Calculated properties

Fe4CoGa5 [P4/mmm] was studied in DFT (PBEsol), where its average DOS within approximately ±0.2 eV of the Fermi level equals 0.972 states/eV per atom, its spin polarisation in the vicinity of the Fermi level equals -66.42 %, its largest atomic spin magnetic moment equals 0.770 μB, its magnetocrystalline anisotropy energy (MAE, easy axis positive) equals -0.006 meV per atom, its magnetocrystalline anisotropy energy density (positive for an easy axis) equals -0.089 MJ/m³ and its atomic orbital magnetic moment (most magnetic element) equals 0.034 μB. Within r2SCAN meta-GGA, monoclinic Ag₂CdGeSeTe₃ [Cm] (Cm order with 50% unlike pairs) is found to have a mean atomic volume of 30.7 Å^3/atom. Rb2SnSe2O8 [R-3m] was studied in r2SCAN meta-GGA, where its mean atomic volume equals 16.1 Å^3/atom. Within r2SCAN meta-GGA, monoclinic Ga₅Te₆ [C2/m] is found to have an average DOS within approximately ±0.4 eV of the Fermi level of 0.291 states/eV per atom, a GH of 27.49 GPa, a Hill-averaged Young's modulus of 69.17 GPa, a ν (Hill average) of 0.258, an isotropic aggregate VP of 3.630 km s⁻¹ and a polycrystalline transverse sound velocity of 2.073 km s⁻¹.